[r²SCAN] ruthenium aluminide in #221, O at an interstitial site (O_i), most stable site, O next to 2 Al and 4 Ru (remark: rough, from a coarse k-mesh): Ω_rel = 7.8 Å^3
[transition-state theory on r2SCAN+rVV10] slab of Si(110) whose top-layer atoms are each capped with one H, etch step (*Si)(*SiH)SiF2 + HCl(g) → (*Si)SiClF2 + *SiH2 (HCl breaking the Si-Si chain bond; once the site has reacted with 1 HF), 1.25 nm² cell (remark: this method missed its lab check on barriers): log10(r/s⁻¹) for barrier crossing per vacant site from the gas at 1 Torr and 25 °C = -14.3, log10(r/s⁻¹) for barrier crossing per vacant site from the gas at 1 Torr and 250 °C = -7.0, log10(r/s⁻¹) for barrier crossing per vacant site from the gas at 1 Torr and 600 °C = -2.9, log10 of the elementary-step rate constant in s⁻¹ from the adsorbed state at T = 25 °C = -8.1, log10 of the elementary-step rate constant in s⁻¹ from the adsorbed state at T = 250 °C = 0.4
[r²SCAN] the Σ33 (714)[11-2] symmetric tilt grain boundary in rock-salt TiN: shortest N-N contact = 2.54 Å, minimum N-Ti distance = 1.91 Å, shortest Ti-Ti contact = 2.71 Å
[TASK on r2SCAN geometries] P-site-doped InP (F-43m) with 6.1×10²⁰ Si atoms per cm³ (3.12% of that sublattice), periodic array of neutral dopants, at the undoped r2SCAN+rVV10 lattice, no spin-orbit coupling (remark: the same calculation in HSE06 missed its lab check): Burstein–Moss shift of the undoped host at the same hole concentration in the rigid-band approximation = 0.329 eV, hole optical mass from rigid-band filling of the pure host to the same carrier concentration = 0.497 mₑ, unscreened Drude plasma frequency of the pure host with equivalent rigid-band hole doping = 1.30 eV
[r²SCAN] ZrB2 in P6/mmm, dissolved Mo, rich limits set by the pure elements or spontaneous vacancies, ignoring other compounds (remark: this method missed its lab check; may not be converged with the cell's size; this route is in doubt): equilibrium activation energy Q for diffusion via Zr vacancies in the Zr-rich limit, measured from its lowest-energy site = 10.95 eV, equilibrium activation energy for diffusion by the Zr vacancy mechanism, relative to its most stable site (B-rich limit) = 7.75 eV
[binary-encounter-Bethe (BEB) theory on Hartree-Fock orbitals with an ωB97M-V threshold] gaseous Sb2, name: diantimony (remark: not checked against measurements): Maxwellian EII rate coefficient at kT_e = 2 eV = 1.6e-15 m³/s, Maxwellian EII rate coefficient at kT_e = 3 eV = 8.6e-15 m³/s, Maxwellian EII rate coefficient at kT_e = 5 eV = 3.7e-14 m³/s, Maxwellian EII rate coefficient at kT_e = 10 eV = 1.3e-13 m³/s
[scalar-relativistic r2SCAN] two-atom system of uncharged Kr and Hg in free space, lowest electronic state found, relative to the separate atoms (remark: not checked against measurements): interaction potential at an internuclear distance of 1.4 Å = 48.61 eV, interaction potential at an internuclear distance of 1.5 Å = 33.45 eV, interaction potential at an internuclear distance of 1.6 Å = 23.26 eV, interaction potential at an internuclear distance of 1.8 Å = 11.60 eV, interaction potential at an internuclear distance of 2 Å = 6.011 eV, interaction potential at an internuclear distance of 2.2 Å = 3.195 eV
[transition-state theory with Eckart tunneling on PBE0-D3(BJ)//ωB97X-D3(BJ)] reaction of SiH2Cl2 with N2H4 to form SiHCl2NHNH2 and H2 in the gas phase (remark: the same calculation in ωB97M-V missed its lab check on rates): log10 k at 100 °C (high-pressure limit, k in cm³ molecule⁻¹ s⁻¹) = -29.5, log10 k at 200 °C (high-pressure limit, k in cm³ molecule⁻¹ s⁻¹) = -26.4, log10 k at 300 °C (high-pressure limit, k in cm³ molecule⁻¹ s⁻¹) = -24.3, log10 k at 400 °C (high-pressure limit, k in cm³ molecule⁻¹ s⁻¹) = -22.7
[optB88-vdW//r2SCAN+rVV10] amorphous MoO3 with 4.1 OH per nm² (a model of molybdenum's native oxide), full inhibitor layer of aniline (bound by aniline + OH* → C6H6N* + H2O), 1.46 nm² cell, 2.7 molecules per nm² (remark: r2SCAN+rVV10 missed its lab check on layers' densities and losses; one patch of a glass that a learned potential made; this layer may not form): mean reaction energy per molecule = -0.10 eV, reaction energy of putting back the most weakly held molecule = -0.09 eV
[r2SCAN-D4//ωB97X-D3(BJ)] gaseous ZrI, name: zirconium monoiodide (remark: a ground state's spin is unsure): ionisation energy (vertical) = 6.58 eV
[ωB97X-D3(BJ)] intermediate of the gas-phase ligand exchange Ru(dmpd)2 + Al(CH3)3 → Ru(dmpd)(CH3) + Al(dmpd)(CH3)2, singlet, with both the old and the new bonds; dmpd: 2,4-dimethylpentadienyl: entropy difference ΔS vs. free reactants (298 K, 1 bar) = -197.1 J/(mol K), Ru–Al distance for the extra bond between the two reactants = 2.51 Å, Ru-Al Mayer bond order (extra bond between the reactants) = 0.35, Hirshfeld partial charge summed over the first reactant's atoms = 0.18 e
[r2SCAN+rVV10] amorphous SiO2 with 4.1×10¹⁴ OH/cm², (cyclopentadienyl)tris(dimethylamido)hafnium adsorbed on a full inhibitor layer of methanesulfonic acid (bound by MeSO3H + OH* → CH3SO3* + H2O; 3.4 per nm²), 1.45 nm² cell (remark: one patch of a glass that a learned potential made; the slab has a lower form): shortest N–H distance between the molecule and an inhibitor (N in the molecule, H in the inhibitor) = 2.43 Å, z-position of the precursor Hf relative to the top heavy atom of the undisturbed layer = 2.2 Å, adsorbate net charge from Bader analysis = 0.04 e
[r2SCAN+rVV10 with HSE06 band edges] 3R-molybdenum disulfide in #160, Co at an interstitial site (Co_i) (remark: a lower state may be missing): highest stable charge q = 1 e, lowest charge state that is stable = -1 e
[RPBE] dangling bond of N3≡Si• type near the Si3N4 interface with both polar faces of GaN, 5.1 Å into the amorphous Si3N4 from interface 2, the N face, (000-1), of GaN against Si3N4, total charge 0, reaction: Si• + HF → Si-F + H (remark: one path at one site in one model; a higher saddle may be missing; more than one step, with one saddle converged; not checked against measurements): energy at the top of the minimum-energy path relative to the unreacted neutral dangling bond and isolated HF = 0.63 eV
[transition-state theory on HSE06-D3(BJ)//r2SCAN+rVV10] amorphous InGaZnO4 with 6.9×10¹⁴ OH/cm², reaction MoO2Cl2 → MoO2Cl* + Cl* at a full inhibitor layer of (dimethylamino)trimethylsilane (bound by SiMe3(NMe2) + H* → SiC3H9* + C2H7N; 3.4 per nm²), less one molecule per cell,, 1.16 nm² cell, gas at 10 Pa (remark: not checked against measurements; one patch of a glass that a learned potential made; the product can fall back, so it assumes a further step that takes 1 s; the slab has a lower form; with estimated vibrations): base-10 logarithm of the per-site net rate in s⁻¹ at 250 °C, assuming no competing reactions = 4.2, base-10 logarithm of the per-site net rate in s⁻¹ at 400 °C, assuming no competing reactions = 1.4, base-10 logarithm of the per-site net rate in s⁻¹ at 550 °C, assuming no competing reactions = -1.2
[HSE06 on r2SCAN geometries] amorphous phase of In-Ga-Zn-O with 2:1:1 cation stoichiometry, O atom (neighbours Zn at 1.87 Å (which has 4 O), Ga at 1.95 Å (5 O), Zn at 2.07 Å (4 O), In at 2.28 Å (5 O); 2.17 Å from the defect) at an O vacancy (charge +2; the missing O was bonded to 1 In, 1 Ga and 2 Zn; nearest metals Zn at 1.9 Å, Ga at 2.0 Å, In at 2.0 Å, Zn at 2.7 Å and Zn at 3.7 Å) (remark: such values missed their lab check; a learned potential made the glass; includes a lasting rearrangement of the glass): NQCC C_Q for ¹⁷O = -2.39 MHz, electric-field-gradient (EFG) asymmetry η = 0.33